When Na2YAsO4 (space group P2/m) is calculated with WC, the hole mass (harmonic mean over directions) is 1.017 m_e.
When Al2Ga2Sr2Te5S3 (space group P1) is calculated with PBEsol, the hole mass (harmonic mean over directions) is 0.745 m_e, the shear modulus (Hill average) is 16.56 GPa, the Young's modulus (Hill average) is 41.50 GPa, the highest zone-centre vibration of the computed cell is 428.9 cm⁻¹, the energy of mixing from SrGaAlTe4 and SrGaAlS4 in the P4/nbm structure is 37.44 meV/atom and the Poisson's ratio (Hill average) is 0.253.